Simulation summary

r2SCAN with semicore states run on amorphous In-Ga oxide (In:Ga = 1:1), Ga atom (bonded to 5 O at 1.88 to 2.16 Å), defect-free, quenched sample 2 (remark: such values missed their lab check; a learned potential made the glass) finished: ⁷¹Ga C_Q = -10.3 MHz